First-principles data

ZrSiO4 (I4_1/amd, No. 141), Co_i | r²SCAN (remark: this charge state isn't settled) | net atomic charge of Co from Bader analysis, defect charge state +2 1.30 e